Computed values

formula, space group, system, theory, volume [Å3/atom]
YNi3Sn2, P6/mmm, -, DFT-r2SCAN, 17.3
V64C15S, I-4m2, no spin, DFT-r2SCAN, 11.9